Calculated properties

Compound; Space group; Case; Method; Remark; Result
FeTaF6; Fm-3m; +1% uniaxial strain along [001]; PBEsol; -; "density of states within about 0.2 eV of the Fermi level 0.603 states/eV per atom; spin polarisation near the Fermi level -100 %; largest spin moment on one atom 3.277 μB; energy relative to the unstrained cell 0.634 meV/atom; uniaxial stress, positive in tension 1.198 GPa"
MoZr2TiN4; Pmm2; -; r²SCAN+SOC; -; density of states within about 0.2 eV of the Fermi level 0.404 states/eV per atom
intermetallic Pt2In2Sn; #164; -; LDA; -; density of states within about 0.2 eV of the Fermi level 0.347 states/eV per atom
TiRuAl4; Cmmm; -; MS1; -; density of states within about 0.2 eV of the Fermi level 0.333 states/eV per atom
palladium tin antimonide PdSnSb2; #65; -; HISS; -; "density of states within about 0.2 eV of the Fermi level 0.394 states/eV per atom; mean Fermi velocity 8.681 10⁵ m/s"
calcium iridium germanide CaIrGe2; #166; using the SrIrGe2 cell parameters; WC; -; "density of states within about 0.2 eV of the Fermi level 0.629 states/eV per atom; mean Fermi velocity 4.038 10⁵ m/s"
intermetallic Al2Y; #139; using the Mg2Y cell parameters; r2SCAN; -; "density of states within about 0.2 eV of the Fermi level 0.865 states/eV per atom; mean Fermi velocity 5.417 10⁵ m/s; Drude plasma energy (mean over directions) 6.041 eV; Drude plasma energy (in the basal plane) 6.686 eV; Drude plasma energy (along c) 4.481 eV; resistivity times mean free path, ρλ (mean over directions) 10.59 10⁻¹⁶ Ω m²"
intermetallic Nb4Au; #12; -; LDA (VWN); -; density of states within about 0.2 eV of the Fermi level 0.925 states/eV per atom
intermetallic La7In; #225; [110] axis strained uniaxially by +4.5%; MS0; -; "density of states within about 0.2 eV of the Fermi level 1.260 states/eV per atom; energy relative to the unstrained cell 6.667 meV/atom; uniaxial stress, positive in tension 1.480 GPa"
intermetallic ZrTaMo2; #225; -; PBEsol; -; "density of states within about 0.2 eV of the Fermi level 1.129 states/eV per atom; mean Fermi velocity 5.365 10⁵ m/s; shear modulus (Hill average) 48.34 GPa; Young's modulus (Hill average) 134.4 GPa; elastic constant C11 306.1 GPa; elastic constant C12 151.2 GPa"
zirconium nickel silicide ZrNiSi; #12; -; HSE03; -; density of states within about 0.2 eV of the Fermi level 0.560 states/eV per atom
intermetallic TaPd3; #139; using the TaNi3 cell parameters; N12; -; "density of states within about 0.2 eV of the Fermi level 0.302 states/eV per atom; mean Fermi velocity 6.082 10⁵ m/s"
magnesium hafnium arsenide MgHfAs2; #166; -; LDA; -; "density of states within about 0.2 eV of the Fermi level 0.199 states/eV per atom; mean Fermi velocity 5.945 10⁵ m/s"
TiMoSSe3; #156; under biaxial strain of +1.6% in the (0001) plane, other dimensions fixed; r2SCAN; -; density of states within about 0.2 eV of the Fermi level 0.357 states/eV per atom
intermetallic Zr2RuIn; #123; under 16 GPa; PBEsol; -; "density of states within about 0.2 eV of the Fermi level 0.761 states/eV per atom; mean Fermi velocity 2.798 10⁵ m/s"
intermetallic SrNiZnAl2; #107; -; PBEsol; -; density of states within about 0.2 eV of the Fermi level 0.617 states/eV per atom
intermetallic Zr6WPt; #139; under 1.5 GPa; r²SCAN+SOC; -; density of states within about 0.2 eV of the Fermi level 1.011 states/eV per atom
intermetallic TiMnPb; #194; -; PBEsol+SOC; doubtful; "density of states within about 0.2 eV of the Fermi level 0.935 states/eV per atom; largest spin moment on one atom 3.264 μB; largest orbital moment on one atom, in size 0.037 μB"
V2Rh3; Immm; at 8 GPa; vdW-DF-cx; -; density of states within about 0.2 eV of the Fermi level 1.038 states/eV per atom
intermetallic Ti6IrBi; #200; -; r²SCAN+SOC; -; density of states within about 0.2 eV of the Fermi level 0.976 states/eV per atom
intermetallic WPt2; #71; under biaxial strain of +2% in the (001) plane; r2SCAN; -; "density of states within about 0.2 eV of the Fermi level 0.545 states/eV per atom; mean Fermi velocity 5.668 10⁵ m/s; energy relative to the unstrained cell 22.15 meV/atom; mean in-plane stress, positive in tension 11.26 GPa"
Al2Sn2Se3S; #42; -4.5% strain along [010], no Poisson relaxation; OFR2; -; "density of states within about 0.2 eV of the Fermi level 0.235 states/eV per atom; energy relative to the unstrained cell 9.282 meV/atom; uniaxial stress, positive in tension -2.913 GPa"
TaNi3Al2; P4/mmm; -; HSE06; -; density of states within about 0.2 eV of the Fermi level 0.505 states/eV per atom
titanium arsenide TiAs; #187; under biaxial strain of -3% in the (0001) plane, other dimensions fixed; HSE12s; -; "density of states within about 0.2 eV of the Fermi level 0.204 states/eV per atom; spin polarisation near the Fermi level 14.97 %; largest spin moment on one atom 0.681 μB; energy relative to the unstrained cell 26.60 meV/atom; mean in-plane stress, positive in tension -8.848 GPa"